DFT results

Compound & Symmetry & Case & Functional & Remark & Result \\
\hline
barium tin telluride (BaSn$_{2}$Te$_{3}$) & P$\bar{1}$ & (010)-oriented surface, d$_{slab}$ = 7.0 Å & DFT-LDA & - & VBM depth below vacuum 5.19 eV \\
intermetallic Ca$_{4}$AlSn$_{3}$ & C2/c & - & DFT (PBEsol) & - & mean density of states in a window of roughly ±0.4 eV centred on E$_{F}$ 0.288 states/eV per atom \\
sodium orthotitanate & P$\bar{1}$ & neutral vacancy on the oxygen sublattice (site 3 of 4), 36-atom supercell, referenced to the pure elements & HSE06 hybrid DFT & doubtful: it includes the strain energy of another functional's geometry & formation energy 5.75 eV \\
cesium rubidium calcium hydride (CsRbCa$_{2}$H$_{6}$) & Fm$\bar{3}$m & - & DFT (PBEsol) & - & longitudinal sound speed in the polycrystalline material 4.368 km/s; transverse elastic wave velocity in the polycrystal 2.718 km/s; θ$_{D}$ from elastic constants 338.5 K \\
Ti2VO6 & Pnnm & - & DFT (PBEsol) & - & longitudinal sound speed in the polycrystalline material 7.731 km/s; transverse elastic wave velocity in the polycrystal 4.194 km/s; θ$_{D}$ from elastic constants 634.1 K \\
PtPd3Te8 & C2/m & - & HSE06 hybrid DFT & - & mean density of states in a window of roughly ±0.4 eV centred on E$_{F}$ 0.361 states/eV per atom \\
Nb$_{3}$TeCl$_{7}$ & P$\bar{3}$m1 & freestanding sheet, 1 layer thick & HSE06+D3(BJ) & - & calculated lowest direct bandgap 1.671 eV; directionally averaged hole effective mass (harmonic mean) 4.457 m₀ \\
calcium titanate & Imma & neutral vacancy on the oxygen sublattice (4-fold site), 40-atom supercell & r2SCAN meta-GGA & doubtful: the moment doesn't fit the electron count, so bands are partly filled on this k-mesh & total magnetic moment per cell 1.703 μ_B; maximum atom-resolved spin moment 0.201 μ_B \\